Simulation summary

crystal, symmetry, case, theory, remark, result
OH-terminated amorphous HfO2 (6.7 OH nm⁻²), -, "N atom (bonded to 2 C and Al, and to Hf of the surface) of intact adsorbed Al(NMe2)3, areal coverage of 0.84 per square nanometer", PBEsol ΔSCF on r²SCAN+rVV10 geometries, "not checked against measurements; one small patch, and a learned potential made the glass; at best metastable, as a reacted form is lower", N 1s CLS (reference: N bonded to 2 C and Al in gas-phase Al(N(CH3)2)3) -0.63 eV
β-Si3N4(0001) surface with 6.0 OH and 6.0 NH groups per nm², -, "N atom (in C8H25N4Zr; bonded to H, 2 C and Zr) of reacted Zr(NMe2)4 (turned into C8H25N4Zr (with H from the slab, on O)), areal coverage of 0.67 per square nanometer", HSE06 ΔSCF on r²SCAN+rVV10 geometries, "not checked against measurements; the surface is metastable, as it has a lower form; other products may be lower", N 1s BE shift vs. N bonded to 2 C and Zr in TDMAZ vapor 3.08 eV
Si3N4/GaN system (polar GaN orientations), -, N atom (bonded to 4 Ga at 1.86 to 2.01 Å; 3.2 Å from the defect's centre; 6.0 Å into the GaN from the interface at the N face (000-1) of GaN) at an N vacancy (charge +3; 6.0 Å into the GaN from the interface at the N face (000-1) of GaN) in a stack, r²SCAN ΔSCF on HSE06 geometries, atoms' shifts narrowly missed their lab check; one small model of the interface; a final state kept from drawing electrons into an empty level, ΔEB(N 1s) relative to the same atom in the defect-free system 1.14 eV
BN, F-43m, "Be on B's site next to interstitial H, charge 0, atom: N with 1 H at 1.02 Å and 3 B at 1.56 to 1.57 Å, 1.0 Å from the defect", PBEsol ΔSCF on r²SCAN geometries, such values missed their lab check, "EB(N 1s) − EB(N 1s, perfect crystal) 0.69 eV"
W(110) (clean surface), -, "N atom (in C4H12N2Ti; bonded to 2 C and Ti, and to W of the surface) of the adsorbed product of the step Ti(NMe2)3* → Ti(NMe2)2* + NMe2* (earlier: Ti(NMe2)4 dissociates at its bond to NMe2), areal coverage of 0.88 per square nanometer", r²SCAN ΔSCF on r²SCAN+rVV10 geometries, not checked against measurements; the product may have lower forms, "N 1s binding energy shift with respect to N bound to 2 C and one Ti in gas-phase TDMAT (work function of the adsorbate-free surface added) 0.53 eV; initial-state part of the N 1s shift (relative to N bonded to 2 C and Ti in gaseous Ti(NMe2)4, after adding the adsorbate-free surface's work function) 2.58 eV; final-state (screening) part of the N 1s shift (relative to N bonded to 2 C and Ti in gaseous Ti(NMe2)4, after adding the adsorbate-free surface's work function) -2.05 eV"
α-cristobalite SiO2(101) with 4.9 single silanols per nm², -, "N atom (in CH5GaN; bonded to 2 H and Ga; accepting an H bond from O) of the adsorbed product of the step O-GaMe2* + NH3 → O-GaMe(NH2)* + CH4 (earlier: GaMe3 binds at O-H and loses Me as CH4), coverage 0.61 per nm²", r²SCAN ΔSCF on r²SCAN+rVV10 geometries, not checked against measurements; the product may have lower forms, "ΔEB(N 1s) relative to N bound to 3 H in NH3(g) -1.06 eV; initial-state N 1s chemical shift referenced to N bonded to 3 H atoms in the free NH3 molecule 1.01 eV; electronic relaxation part of the nitrogen 1s XPS shift, referenced to N attached to 3 H in NH3 vapour -2.07 eV"
wurtzite GaN, P63mc, "Ca on Ga's site next to interstitial H, charge 0, atom: N with 1 H at 1.02 Å, 3 Ga at 2.00 to 2.01 Å and 1 Ca at 2.28 Å, 1.0 Å from the defect", PBEsol ΔSCF on r²SCAN geometries, such values missed their lab check, "EB(N 1s) − EB(N 1s, perfect crystal) 0.81 eV"